fluorinated m-ZrO$_2$(001) with 7.5 bridging F/nm², surface O atom (bonded to 2 Zr; 0.2 Å below the surface's top heavy atom; one of 4 alike) by r²SCAN+rVV10 → min. O-Zr bond distance 1.93 Å, max. O-Zr bond distance 1.97 Å